Calculated properties

Cd5SSe6Zn2 [R3m], lithium at the cadmium position (site 5 of 5), with 20% lithium
functional: PBE+D3
remark: doubtful
net spin moment of the cell: 0.178 μB
largest spin moment on one atom: 0.072 μB

alpha-N4Si3, sulfur at the nitrogen position (site 2 of 4), 1 out of 16
functional: PW91
net spin moment of the cell: 0.937 μB
largest spin moment on one atom: 0.041 μB

tetragonal O3PbTi, neutral hydrogen at an interstitial site, 30-atom host supercell
functional: LDA
remark: doubtful
net spin moment of the cell: 0.000 μB
largest spin moment on one atom: 0.000 μB

CaCsH3 [R-3m], sodium at the calcium position, biaxially strained by -1% in the ordered crystal's own (111) plane, 1 out of 7
functional: AM05
net spin moment of the cell: 0.999 μB
largest spin moment on one atom: 0.044 μB

NaZnAs [P4/nmm], Pb substituting for Zn, 1 in 8
functional: r²SCAN
net spin moment of the cell: 0.074 μB
largest spin moment on one atom: 0.009 μB

3R-AgInO2, magnesium at the indium position, with 14.3% magnesium
functional: GGA-PBEsol
remark: doubtful: the moment doesn't fit the electron count, so bands are partly filled on this k-mesh
net spin moment of the cell: 0.871 μB
largest spin moment on one atom: 0.074 μB

chalcopyrite MgN2Si [I-42d], antimony at the magnesium position, 1 out of 10
functional: GGA-PBEsol
remark: doubtful: the moment doesn't fit the electron count, so bands are partly filled on this k-mesh
net spin moment of the cell: 0.630 μB
largest spin moment on one atom: 0.145 μB

BaO6SrTi2 [Cm], potassium at the barium position, 1 out of 4
functional: GGA-PBEsol
remark: doubtful
net spin moment of the cell: 0.419 μB
largest spin moment on one atom: 0.025 μB

GaN3Sc2 [P-3m1], cadmium at the gallium position, 1 out of 4
functional: LDA
remark: doubtful
net spin moment of the cell: 0.181 μB
largest spin moment on one atom: 0.025 μB

BaLiP [P-62m], selenium at the phosphorus position (next to 6 Ba and 3 Li), with 16.7% selenium
functional: BLYP+D3
remark: doubtful
net spin moment of the cell: 0.025 μB
largest spin moment on one atom: 0.003 μB

Na2NbO6Ta [R-3], neutral sodium-on-tantalum antisite defect, 40-atom host supercell
functional: LDA
net spin moment of the cell: 4 μB
largest spin moment on one atom: 0.387 μB

AlO3Sc [R32], magnesium at the aluminum position, with 25% magnesium
functional: r²SCAN
net spin moment of the cell: 1 μB
largest spin moment on one atom: 0.101 μB

Ga3Nb3N8 [P-6], Cd substituting for Ga, 1 in 6
functional: LDA
remark: doubtful
net spin moment of the cell: 0.333 μB
largest spin moment on one atom: 0.162 μB

Cd2IP [R3m], silicon at the phosphorus position, 1 out of 7
functional: PBE+D3(BJ)
remark: doubtful: the moment doesn't fit the electron count, so bands are partly filled on this k-mesh
net spin moment of the cell: 0.553 μB
largest spin moment on one atom: 0.053 μB

Mo3CrN4 [P-3m1], Co substituting for Cr, 1 in 4
functional: HSE06
net spin moment of the cell: 10.84 μB
largest spin moment on one atom: 2.374 μB

O3SeSn2 [R-3m], arsenic at the selenium position, 1 out of 4
functional: LAK
net spin moment of the cell: 1 μB
largest spin moment on one atom: 0.336 μB

Lu2NbO8Ta [P2], neutral lutetium vacancy (site 2 of 2), 24-atom host supercell
functional: r²SCAN
net spin moment of the cell: 3 μB
largest spin moment on one atom: 0.497 μB

CuAlSnO4 [Imma], neutral Cu interstitial, 28-atom cell
functional: HSE06
net spin moment of the cell: 1 μB
largest spin moment on one atom: 0.403 μB

LiC [Immm], B substituting for C, under -1.5% of biaxial strain in the (100) plane, 1 in 16
functional: revTPSS
net spin moment of the cell: 1 μB
largest spin moment on one atom: 0.352 μB

MgSnP2 [P3m1], O substituting for P (next to 1 Mg and 3 Sn), 1 in 18
functional: vdW-DF-cx
remark: doubtful
net spin moment of the cell: 0.452 μB
largest spin moment on one atom: 0.047 μB

Mg2O3Zn [P-3m1], neutral magnesium vacancy (site 1 of 3), 48-atom host supercell
functional: GGA-PBEsol
remark: doubtful: the moment doesn't fit the electron count, so bands are partly filled on this k-mesh
net spin moment of the cell: 1.718 μB
largest spin moment on one atom: 0.193 μB

α-O8P2Sr3, neutral strontium vacancy (6-fold site), 52-atom host supercell
functional: GGA-PBEsol
net spin moment of the cell: 1.999 μB
largest spin moment on one atom: 0.109 μB

CrF3 [R-3c], oxygen at the fluorine position, 1 out of 24
functional: vdW-DF2
net spin moment of the cell: 23 μB
largest spin moment on one atom: 2.739 μB

HfS2Se2Zr [P3m1], bromine at the selenium position (next to 3 Hf), 1 out of 8
functional: HSEsol
remark: doubtful
net spin moment of the cell: 0.499 μB
largest spin moment on one atom: 0.057 μB

Cs2PtH6 [Fm-3m], Cr substituting for Pt, 1 in 4
functional: GGA-PBEsol
net spin moment of the cell: 2 μB
largest spin moment on one atom: 1.948 μB

Hf3O8Zr [Pmm2], neutral hafnium vacancy (site 1 of 2), 24-atom host supercell
functional: GGA-PBEsol
net spin moment of the cell: 4 μB
largest spin moment on one atom: 0.913 μB

monoclinic O2Zr, nitrogen at the oxygen position (4-fold site), with 6.25% nitrogen
functional: GGA-PBE
net spin moment of the cell: 1 μB
largest spin moment on one atom: 0.431 μB

Ga3InSe2Te2 [P3m1], tin at the indium position, with 25% tin
functional: SCAN
remark: doubtful: the moment doesn't fit the electron count, so bands are partly filled on this k-mesh
net spin moment of the cell: 0.667 μB
largest spin moment on one atom: 0.105 μB

Sc3In2N5 [C2/m], Pb substituting for Sc (site 1 of 2), 1 in 9
functional: GGA-PBEsol
remark: doubtful: the moment doesn't fit the electron count, so bands are partly filled on this k-mesh
net spin moment of the cell: 0.504 μB
largest spin moment on one atom: 0.101 μB

2H-Se2W, vanadium at the tungsten position, doped with 25% vanadium and biaxially strained by -0.5% in the (0001) plane
functional: PBE+D3(BJ)
remark: doubtful: the moment doesn't fit the electron count, so bands are partly filled on this k-mesh
net spin moment of the cell: 0.776 μB
largest spin moment on one atom: 0.690 μB

As2In3Sb [P1], neutral indium vacancy (site 5 of 6), 24-atom host supercell
functional: BLYP
remark: doubtful
net spin moment of the cell: 0.001 μB
largest spin moment on one atom: 0.000 μB

CO2 [P3121], Ga substituting for C, 1 in 9
functional: PW91
net spin moment of the cell: 0.994 μB
largest spin moment on one atom: 0.131 μB